ZrMo2O8 (P-3m1) / r²SCAN+U / net magnetic moment: 0.00 μB per atom
Fe2RbSe3 (Cmcm) / r²SCAN+rVV10 / net magnetic moment: 0.00 μB per atom
CoCsO2 (Immm) / r²SCAN+U / net magnetic moment: 0.00 μB per atom
AlFeMnO4 (Imma) / r²SCAN+U / net magnetic moment: 0.00 μB per atom
V15Li9O32 (P-1) / r²SCAN+U (remark: the magnetic order is undecided) / net magnetic moment: 0.21 μB per atom
CoNiKTe2 (I-4m2) / r²SCAN+rVV10 / net magnetic moment: 0.00 μB per atom
CoSb2O6 (P42/mnm) / DFT-PBE / net magnetic moment: 0.00 μB per atom
VKS2 (R-3m) / DFT-r2SCAN (remark: the magnetic order is undecided) / net magnetic moment: 0.50 μB per atom
RuCoSr2O6 (C2/m) / r²SCAN+U / net magnetic moment: 0.10 μB per atom
NaCuSnTe2 (P4/nmm) / r²SCAN+rVV10 / net magnetic moment: 0.00 μB per atom
GaAuHf (F-43m) / DFT-r2SCAN / net magnetic moment: 0.00 μB per atom
KBeBi (P63/mmc) / r²SCAN+rVV10 / net magnetic moment: 0.00 μB per atom
SnPt2La2 (P4/mbm) / DFT-r2SCAN / net magnetic moment: 0.00 μB per atom
Bi2SeS2 (P3m1) / r²SCAN+D4 / net magnetic moment: 0.00 μB per atom
Bi2SrBa3O9 (P-3m1) / DFT-r2SCAN / net magnetic moment: 0.00 μB per atom
SnPb2Sm (P4/mmm) / DFT-r2SCAN (remark: 4f moments left out) / net magnetic moment: 0.00 μB per atom
YH (P4/mmm) / DFT-PBE / net magnetic moment: 0.10 μB per atom
CrTlSe2 (P6_3/mmc) / BEEF-vdW (remark: the magnetic order is undecided) / net magnetic moment: 0.75 μB per atom
Ca5GeAs2 (Ama2) / r²SCAN+rVV10 / net magnetic moment: 0.00 μB per atom
ThMgF6 (Fm-3m) / DFT-r2SCAN / net magnetic moment: 0.00 μB per atom
BeLiBN2 (I-4m2) / DFT-r2SCAN / net magnetic moment: 0.00 μB per atom
ThCaH6 (P4/mmm) / r²SCANh / net magnetic moment: 0.00 μB per atom
Co2Pd2Be (I4/mmm) / DFT-r2SCAN / net magnetic moment: 0.00 μB per atom
Ga3Co5 (P4/mmm) / DFT-r2SCAN (remark: the magnetic order is undecided) / net magnetic moment: 0.74 μB per atom
RhBaNaH6 (F-43m) / DFT-r2SCAN / net magnetic moment: 0.00 μB per atom
V2IBr5 (Cm) / r²SCAN+U (remark: the magnetic order is undecided) / net magnetic moment: 0.50 μB per atom
BaSiF6 (R-3m) / r²SCAN0 / net magnetic moment: 0.00 μB per atom
Co4LuB4 (P4_22_12) / DFT-r2SCAN (remark: the magnetic order is undecided) / net magnetic moment: 0.00 μB per atom
Mg2Fe3Ge (R-3m) / DFT-PBE / net magnetic moment: 0.00 μB per atom
CsGeBr2F (Cm) / DFT-r2SCAN / net magnetic moment: 0.00 μB per atom
IrMnK2O6 (R3) / DFT-r2SCAN / net magnetic moment: 0.00 μB per atom
ZnCrF4 (C2/m) / r²SCAN+U / net magnetic moment: 0.67 μB per atom